HSE06 on r2SCAN geometries gives Si-substituted AlN (P63mc, Al-site dopant fraction 2.78%, dopant concentration 1.3×10²¹ cm⁻³) (neutral dopants repeated periodically, r2SCAN lattice constants of the undoped host, site symmetry m (Cs), SOC neglected) (remark: not checked against measurements; another form is close in energy, and other methods may prefer it) a zone-folding-corrected conduction-band group velocity relative to the undoped band's, at the Fermi level that one electron per dopant would give of 0.96, an unfolded CB spectral weight at EF assuming 1 e⁻ per dopant of 88 %, a Si contribution to the conduction band at the energy reached by filling it with one electron per dopant of 5.5 % and a site-projected conduction-band weight (replaced atom, before doping, at the level reached with one electron per dopant) of 1.8 %.
r²SCAN predicts that GaN (P63mc) with Sn on 6.25% of the N sites (2.7×10²¹ cm⁻³) (periodic array of neutral dopants, at the undoped r2SCAN lattice, no spin-orbit coupling) (remark: not checked against measurements) has a band velocity ratio to the undoped crystal, valence band, unfolded from the dopant superlattice, at the one-hole-per-dopant level of 0.94, a surviving spectral weight of the unfolded band (VB, at the energy for 1 hole/dopant) of 53 %, a Sn share of the valence band at the Fermi level for one hole per dopant of 0.3 % and an undoped-host share of the valence band on the replaced atom at the Fermi level for one hole per dopant of 4.8 %.
HSE06 on r2SCAN geometries gives cubic SrTiO3 (Pm-3m) with Y on 12.5% of the Sr sites (2.1×10²¹ cm⁻³) (periodic array of neutral dopants, at the undoped r2SCAN lattice, no spin-orbit coupling) (remark: not checked against measurements; forms that distort the whole host were lower) a band velocity at EF normalised to the undoped value after correction for band folding by the dopant array of 0.99, a Bloch character of the unfolded band at the Fermi energy of 99 %, an Y-projected weight of the band at EF of 0.6 % and a projection of the pristine host band onto the atom the dopant replaces, at the Fermi surface of 0.2 %.
HSE06 on r2SCAN geometries gives rutile GeO2 (P42/mnm) doped with F on 2.08% of the O sites (1.5×10²¹ cm⁻³) (periodic neutral impurities, r2SCAN lattice of the undoped host, spin-orbit coupling neglected) (remark: not checked against measurements) a band velocity at EF normalised to the undoped value after correction for band folding by the dopant array of 1.02, a Bloch character of the unfolded band at the Fermi energy of 97 %, a F-projected weight of the band at EF of 1.0 % and a projection of the pristine host band onto the atom the dopant replaces, at the Fermi surface of 0.9 %.
LAK on r2SCAN+rVV10 geometries predicts that 2H-WSe2 (P63/mmc) with F on 1% of the Se sites (3.2×10²⁰ cm⁻³) (bulk layered crystal, periodic array of neutral dopants, at the undoped r2SCAN+rVV10 lattice, site symmetry m, no spin-orbit coupling) (remark: not checked against measurements; another form is close in energy, and other methods may prefer it) has a zone-folding-corrected conduction-band group velocity relative to the undoped band's, at the Fermi level that one electron per dopant would give of 0.86, an unfolded CB spectral weight at EF assuming 1 e⁻ per dopant of 79 %, a F contribution to the conduction band at the energy reached by filling it with one electron per dopant of 1.0 % and a site-projected conduction-band weight (replaced atom, before doping, at the level reached with one electron per dopant) of 0.4 %.
LAK on r2SCAN geometries gives GaAs (F-43m) with a substitutional yttrium concentration of 1.4×10²¹ cm⁻³ (6.25% of the gallium sublattice) (periodic neutral impurities, r2SCAN lattice of the undoped host, spin-orbit coupling neglected) (remark: not checked against measurements) a zone-folding-corrected conduction-band group velocity relative to the undoped band's, at the Fermi level that one electron per dopant would give of 0.94, an unfolded CB spectral weight at EF assuming 1 e⁻ per dopant of 69 %, an Y contribution to the conduction band at the energy reached by filling it with one electron per dopant of 16 % and a site-projected conduction-band weight (replaced atom, before doping, at the level reached with one electron per dopant) of 3.9 %.
LAK on r2SCAN+rVV10 geometries gives 2H-MoS2 (P63/mmc) with 6.25% of the S atoms replaced by O (2.3×10²¹ cm⁻³) (bulk layered host at its undoped r2SCAN+rVV10 lattice constants, regularly spaced neutral dopants, without spin-orbit effects) (remark: not checked against measurements) a zone-folding-corrected conduction-band group velocity relative to the undoped band's, at the Fermi level that one electron per dopant would give of 0.78, an unfolded CB spectral weight at EF assuming 1 e⁻ per dopant of 93 %, an O contribution to the conduction band at the energy reached by filling it with one electron per dopant of 1.8 % and a site-projected conduction-band weight (replaced atom, before doping, at the level reached with one electron per dopant) of 1.8 %.
HSE06 on r2SCAN geometries predicts that Si3Ge (P-4m2) with O on 6.25% of the Ge sites (7.5×10²⁰ cm⁻³) (ordered alloy, periodic array of neutral dopants, at the undoped r2SCAN lattice, site symmetry mm2, no spin-orbit coupling) (remark: not checked against measurements) has a zone-folding-corrected conduction-band group velocity relative to the undoped band's, at the Fermi level that one electron per dopant would give of 0.89, an unfolded CB spectral weight at EF assuming 1 e⁻ per dopant of 81 %, an O contribution to the conduction band at the energy reached by filling it with one electron per dopant of 1.6 % and a site-projected conduction-band weight (replaced atom, before doping, at the level reached with one electron per dopant) of 1.7 %.
r²SCAN predicts that GaAlAs2 (P-4m2) with Mg on 6.25% of the Ga sites (6.8×10²⁰ cm⁻³) (ordered alloy, periodic array of neutral dopants, at the undoped r2SCAN lattice, no spin-orbit coupling) (remark: not checked against measurements) has a band velocity at EF normalised to the undoped value after correction for band folding by the dopant array of 0.95, a Bloch character of the unfolded band at the Fermi energy of 95 %, a Mg-projected weight of the band at EF of 0.6 % and a projection of the pristine host band onto the atom the dopant replaces, at the Fermi surface of 0.9 %.
HSE06 on r2SCAN geometries predicts that SiGe (F-43m) with a substitutional beryllium concentration of 1.5×10²¹ cm⁻³ (6.25% of the silicon sublattice) (non-SOC calculation, ordered alloy host at its undoped r2SCAN lattice constants, periodic neutral impurity array) (remark: not checked against measurements) has a band velocity at EF normalised to the undoped value after correction for band folding by the dopant array of 1.01, a Bloch character of the unfolded band at the Fermi energy of 81 %, a Be-projected weight of the band at EF of 3.4 % and a projection of the pristine host band onto the atom the dopant replaces, at the Fermi surface of 2.6 %.
r²SCAN predicts that GaSb (F-43m) with a substitutional tellurium concentration of 1.1×10²¹ cm⁻³ (6.25% of the antimony sublattice) (neutral dopants in a periodic supercell, lattice constants fixed at the undoped r2SCAN+rVV10 values, without SOC) (remark: not checked against measurements) has a band velocity at EF normalised to the undoped value after correction for band folding by the dopant array of 0.98, a Bloch character of the unfolded band at the Fermi energy of 93 %, a Te-projected weight of the band at EF of 5.5 % and a projection of the pristine host band onto the atom the dopant replaces, at the Fermi surface of 3.3 %.
TASK on r2SCAN geometries predicts that SnO2:Br (P42/mnm, 1.04% of O sites, [Br] = 5.7×10²⁰ cm⁻³) (periodic impurities in the neutral charge state, lattice vectors from r2SCAN before doping, defect point group C2v, SOC off) (remark: not checked against measurements; another form is close in energy, and other methods may prefer it) has a band velocity at EF normalised to the undoped value after correction for band folding by the dopant array of 0.99, a Bloch character of the unfolded band at the Fermi energy of 96 %, a Br-projected weight of the band at EF of 0.8 % and a projection of the pristine host band onto the atom the dopant replaces, at the Fermi surface of 0.5 %.
HSE06 on r2SCAN geometries predicts that InSb:Hg (F-43m, N_Hg = 4.5×10²⁰ cm⁻³, 3.12% of In sites) (neutral dopants in a periodic supercell, lattice constants fixed at the undoped r2SCAN+rVV10 values, without SOC) (remark: not checked against measurements) has a band velocity at EF normalised to the undoped value after correction for band folding by the dopant array of 1.01, a Bloch character of the unfolded band at the Fermi energy of 93 %, a Hg-projected weight of the band at EF of 2.1 % and a projection of the pristine host band onto the atom the dopant replaces, at the Fermi surface of 0.6 %.
LAK on r2SCAN geometries gives GaAs:Y (F-43m, N_Y = 6.9×10²⁰ cm⁻³, 3.12% of Ga sites) (periodic neutral impurities, r2SCAN lattice of the undoped host, spin-orbit coupling neglected) (remark: not checked against measurements) a zone-folding-corrected conduction-band group velocity relative to the undoped band's, at the Fermi level that one electron per dopant would give of 0.95, an unfolded CB spectral weight at EF assuming 1 e⁻ per dopant of 89 %, an Y contribution to the conduction band at the energy reached by filling it with one electron per dopant of 2.0 % and a site-projected conduction-band weight (replaced atom, before doping, at the level reached with one electron per dopant) of 1.9 %.
TASK on r2SCAN geometries predicts that Sn_Ti-doped cubic SrTiO3 (Pm-3m) at 6.25% Ti-site occupancy (1.0×10^21 cm^-3) (periodic neutral impurities, r2SCAN lattice of the undoped host, spin-orbit coupling neglected) (remark: not checked against measurements; forms that distort the whole host were lower) has a zone-folding-corrected conduction-band group velocity relative to the undoped band's, at the Fermi level that one electron per dopant would give of 1, an unfolded CB spectral weight at EF assuming 1 e⁻ per dopant of 68 %, a Sn contribution to the conduction band at the energy reached by filling it with one electron per dopant of 0.0 % and a site-projected conduction-band weight (replaced atom, before doping, at the level reached with one electron per dopant) of 6.0 %.
TASK on r2SCAN geometries gives Cl-substituted α-Ga2O3 (R-3c) ([Cl] = 2.6×10²¹ cm⁻³, 4.17% of O sites) (periodic neutral impurities, r2SCAN lattice of the undoped host, spin-orbit coupling neglected) (remark: not checked against measurements) a band velocity at EF normalised to the undoped value after correction for band folding by the dopant array of 0.96, a Bloch character of the unfolded band at the Fermi energy of 94 %, a Cl-projected weight of the band at EF of 2.2 % and a projection of the pristine host band onto the atom the dopant replaces, at the Fermi surface of 2.0 %.
r²SCAN gives α-Ga2O3 (R-3c) with Sb on 6.25% of the Ga sites (2.6×10²¹ cm⁻³) (periodic array of neutral dopants, at the undoped r2SCAN lattice, no spin-orbit coupling) (remark: not checked against measurements) a zone-folding-corrected conduction-band group velocity relative to the undoped band's, at the Fermi level that one electron per dopant would give of 0.91, an unfolded CB spectral weight at EF assuming 1 e⁻ per dopant of 70 %, a Sb contribution to the conduction band at the energy reached by filling it with one electron per dopant of 11 % and a site-projected conduction-band weight (replaced atom, before doping, at the level reached with one electron per dopant) of 3.2 %.
LAK on r2SCAN geometries predicts that Ge-doped MgZnO2 (Pmc2₁) with 3.12% of the Zn sites replaced by Ge (6.6×10²⁰ cm⁻³) (ordered alloy host, neutral periodic dopants, undoped r2SCAN lattice kept, Wyckoff site symmetry m, no SOC) (remark: not checked against measurements; another form is close in energy, and other methods may prefer it) has a zone-folding-corrected conduction-band group velocity relative to the undoped band's, at the Fermi level that one electron per dopant would give of 0.94, an unfolded CB spectral weight at EF assuming 1 e⁻ per dopant of 87 %, a Ge contribution to the conduction band at the energy reached by filling it with one electron per dopant of 2.2 % and a site-projected conduction-band weight (replaced atom, before doping, at the level reached with one electron per dopant) of 1.0 %.
TASK on r2SCAN geometries predicts that InP:Y (F-43m, N_Y = 3.1×10²⁰ cm⁻³, 1.56% of In sites) (neutral dopants in a periodic supercell, lattice constants fixed at the undoped r2SCAN+rVV10 values, without SOC) (remark: not checked against measurements) has a zone-folding-corrected conduction-band group velocity relative to the undoped band's, at the Fermi level that one electron per dopant would give of 0.99, an unfolded CB spectral weight at EF assuming 1 e⁻ per dopant of 95 %, an Y contribution to the conduction band at the energy reached by filling it with one electron per dopant of 0.6 % and a site-projected conduction-band weight (replaced atom, before doping, at the level reached with one electron per dopant) of 0.8 %.
TASK on r2SCAN geometries gives 3C-SiC (space group F-43m) doped with 3.0×10²¹ cm⁻³ Be occupying 6.25% of the Si sites (neutral dopants in a periodic supercell, lattice constants fixed at the undoped r2SCAN values, -43m site symmetry, without SOC) (remark: not checked against measurements; another form is close in energy, and other methods may prefer it; the band is ill-defined at some k-points; the mass is rough, as the band is strongly mixed) a band velocity at EF normalised to the undoped value after correction for band folding by the dopant array of 0.92.
HSE06 on r2SCAN geometries gives InAs (F-43m) with Sb on 6.25% of the As sites (1.1×10²¹ cm⁻³) (periodic array of neutral dopants, at the undoped r2SCAN+rVV10 lattice, no spin-orbit coupling) (remark: not checked against measurements) a zone-folding-corrected conduction-band group velocity relative to the undoped band's, at the Fermi level that one electron per dopant would give of 1, an unfolded CB spectral weight at EF assuming 1 e⁻ per dopant of 96 %, a Sb contribution to the conduction band at the energy reached by filling it with one electron per dopant of 2.7 % and a site-projected conduction-band weight (replaced atom, before doping, at the level reached with one electron per dopant) of 3.0 %.
HSE06 on r2SCAN geometries predicts that Sb-doped Zn2SnO4 (P4122), 6.25% Sb_Zn, 1.5×10²¹ cm⁻³ (ordered array of neutral impurities, 4 nearest-neighbor O, pure host's r2SCAN lattice, local symmetry 2, spin-orbit coupling neglected) (remark: not checked against measurements) has a band velocity at EF normalised to the undoped value after correction for band folding by the dopant array of 0.90, a Bloch character of the unfolded band at the Fermi energy of 81 %, a Sb-projected weight of the band at EF of 6.1 % and a projection of the pristine host band onto the atom the dopant replaces, at the Fermi surface of 1.9 %.
TASK on r2SCAN geometries predicts that Pb-substituted ZnO (P63mc, Zn-site dopant fraction 2.78%, dopant concentration 1.2×10²¹ cm⁻³) (periodic neutral impurities, r2SCAN lattice of the undoped host, spin-orbit coupling neglected) (remark: not checked against measurements) has a zone-folding-corrected conduction-band group velocity relative to the undoped band's, at the Fermi level that one electron per dopant would give of 0.93, an unfolded CB spectral weight at EF assuming 1 e⁻ per dopant of 82 %, a Pb contribution to the conduction band at the energy reached by filling it with one electron per dopant of 3.2 % and a site-projected conduction-band weight (replaced atom, before doping, at the level reached with one electron per dopant) of 1.2 %.
LAK on r2SCAN geometries gives tungsten-doped α-Ga2O3, R-3c, with W substituting for 1.56% of the Ga atoms (6.5×10²⁰ /cm³) (periodic neutral impurities, r2SCAN lattice of the undoped host, spin-orbit coupling neglected) (remark: not checked against measurements) a zone-folding-corrected conduction-band group velocity relative to the undoped band's, at the Fermi level that one electron per dopant would give of 0.99, an unfolded CB spectral weight at EF assuming 1 e⁻ per dopant of 99 %, a W contribution to the conduction band at the energy reached by filling it with one electron per dopant of 0.3 % and a site-projected conduction-band weight (replaced atom, before doping, at the level reached with one electron per dopant) of 0.9 %.
LAK on r2SCAN geometries gives Sr-doped ZnO (P63mc, 1.39% of Zn sites substituted, 5.9×10²⁰ cm⁻³) (periodic neutral impurities, r2SCAN lattice of the undoped host, spin-orbit coupling neglected) (remark: not checked against measurements) a zone-folding-corrected conduction-band group velocity relative to the undoped band's, at the Fermi level that one electron per dopant would give of 1, an unfolded CB spectral weight at EF assuming 1 e⁻ per dopant of 97 %, a Sr contribution to the conduction band at the energy reached by filling it with one electron per dopant of 0.2 % and a site-projected conduction-band weight (replaced atom, before doping, at the level reached with one electron per dopant) of 0.7 %.
TASK on r2SCAN geometries gives cubic ZnS (F-43m) doped with I on 3.12% of the S sites (8.0×10²⁰ cm⁻³) (periodic neutral impurities, r2SCAN lattice of the undoped host, spin-orbit coupling neglected) (remark: not checked against measurements; the mass is rough, as the band is strongly mixed) a band velocity at EF normalised to the undoped value after correction for band folding by the dopant array of 1.05.
HSE06 on r2SCAN geometries predicts that InP:Ca (F-43m, N_Ca = 6.1×10²⁰ cm⁻³, 3.12% of In sites) (neutral dopants in a periodic supercell, lattice constants fixed at the undoped r2SCAN+rVV10 values, without SOC) (remark: not checked against measurements) has a band velocity at EF normalised to the undoped value after correction for band folding by the dopant array of 0.86, a Bloch character of the unfolded band at the Fermi energy of 90 %, a Ca-projected weight of the band at EF of 1.9 % and a projection of the pristine host band onto the atom the dopant replaces, at the Fermi surface of 0.8 %.